Simulation summary

hybrid DFT (HSE06) gives AuCsIn2S4 [P-3m1] a calculated band gap of 2.4 eV. r2SCAN+rVV10 predicts that a neutral S vacancy in YInS2 [R-3m] has a net magnetic moment of the vacancy supercell relative to the pristine supercell of 0.00 μ_B. rev-vdW-DF2 gives As2Ge3Te6 [Cm] a sliding energy barrier of 13.37 meV/Å². DFT (PBEsol) gives a neutral nickel-site vacancy in Ge4Ni17Si3Ti6 [I4mm] a net magnetic moment of the vacancy supercell relative to the pristine supercell of 0.00 μ_B. DFT (PBEsol) gives Ba3Nb8HO13 [Cmmm] (compare: mixture) a GGA-PBEsol atomic volume of 13.09 Å³ per atom and a PBEsol formation energy of -2.476 eV atom⁻¹. DFT (r2SCAN) gives B6Hf2W [R-3m] an E_form of -0.7 eV atom⁻¹. DFT (r2SCAN) predicts that C3HfZr2 [Immm] has a ρ of 8.53 g/cm3, a decomposition energy (negative if stable) of 4 meV atom⁻¹, a cohesion energy of 7.80 eV atom⁻¹ and a DOS(EF) of 0.13 per eV per atom. r2SCAN+D4 gives CuGe4Hf4Se12 [R3m] an E_form of -0.9 eV atom⁻¹.